hybrid DFT (HSE06) gives Ge on Si's site next to a vacancy of Si in diamond cubic Si (space group Fd-3m) (in its lowest form at each charge) (remark: it may have changed its form) an E_form(ε = +1%) − E_form(ε = 0), uniaxial σ ∥ [110], q = +1, E_F = E_V, lowest-energy orientation of 8 meV.

hybrid DFT (HSE06) predicts that a substitutional In dopant (InC) in C (space group Fd-3m) (in its lowest form at each charge) (remark: it may have changed its form) has an E_form(ε = +1%) − E_form(ε = 0), uniaxial σ ∥ [110], q = +1, E_F = E_V, lowest-energy orientation of -413 meV.